Calculated properties

a film of tetragonal TiAl(110) on tetragonal GeO2(100) was studied in r2SCAN+rVV10 with HSE06 band edges (remark: this method failed a lab check: a barrier's change between two metals on one substrate), where its electron barrier equals -0.223 eV and its hole barrier equals 3.97 eV. Within r2SCAN+rVV10, orthorhombic CsPbBr3(010) covered by orthorhombic SrHfO3(101) is found to have a work of separation of 1.03 J/m², a shortest distance across of 2.42 Å and an interface dipole of -1.24 eV.